PET-OMat-S (machine-learned potential) predicts that L12 Ni3Pd [Pm-3m] (remark: without LO-TO splitting) has a highest-frequency Γ mode without LO–TO splitting of 264 cm^-1.
PBEsol predicts that MgHgNF [P3m1] (remark: without LO-TO splitting) has a highest-frequency Γ mode without LO–TO splitting of 578 cm^-1.